Q: What does DFT (LDA) give for an antiparallel bilayer of WS2 on MoS2 in AbA CbC stacking (sites lettered from the bottom, anions in capitals, strained to a common lattice, doped by two symmetric gates, carriers at 300 K, atoms held fixed) (remark: not checked against measurements)?
A: The share of the carriers on layer 1 from the bottom with 3×10¹³ holes per cm² is 0.46, the share of the carriers on layer 2 from the bottom with 3×10¹³ holes per cm² is 0.54, the share of the carriers on layer 1 from the bottom with 1×10¹³ holes per cm² is 0.45, the share of the carriers on layer 2 from the bottom with 1×10¹³ holes per cm² is 0.55, the share of the carriers on layer 1 from the bottom with 0.3×10¹³ holes per cm² is 0.45 and the share of the carriers on layer 2 from the bottom with 0.3×10¹³ holes per cm² is 0.55.